First-principles data

1. trigonal PtRbCsC2 (P3m1, no. 156), (11-20) facet, 11.0 Å film: rev-vdW-DF2 ionization potential 2.2 eV
2. Ag2Sr2Ge, (010) thin film, about 12 Å thick (on the ordered crystal's own axes), with Cd for the outermost Ag: HSE calculated band gap 0.0 eV
3. orthorhombic Cu2SrO3 (Cmmm, no. 65), F atom occupying an O lattice site (3-fold site), 1 in 18: GGA-PBEsol substitution energy -0.9 eV
4. monoclinic AlWO4 (C2/m, no. 12), Sc atom occupying a W lattice site, 1 in 6: HSE (remark: doubtful: it includes the strain energy of another functional's geometry) substitution energy -2.8 eV